[r²SCAN] tetragonal C4MoTi4 in I4/m, No. 87: bulk modulus = 230 GPa
[r²SCAN] triclinic As2F14K4Sn in P-1, No. 2: electrons per atom (filled shells, As 4s) = 1.6, band centre from the valence band top (filled shells, As 4s) = -6.24 eV, electrons per atom (filled shells, As 4p) = 1.3, band centre from the valence band top (filled shells, As 4p) = -3.87 eV, electrons per atom (filled shells, F 2p) = 5.6, band centre from the valence band top (filled shells, F 2p) = -2.77 eV
[r²SCAN] monoclinic Co2LaZn2 in C2/m, No. 12: electrons per atom (filled shells, Zn 3d) = 10, band centre from the Fermi level (filled shells, Zn 3d) = -7.28 eV
[r2SCAN shifted to the HSE06 gap] trigonal BaO8SnV2 in P-3, No. 147: onset of direct absorption at 1 per μm = 5.08 eV, calculated onset above band gap = 0.12 eV, onset of direct absorption at 10 per μm = 5.30 eV, direct absorption at 589 nm = 0.00 per μm, efficiency of an ideal solar cell 0.5 μm thick by direct absorption = 0.0 %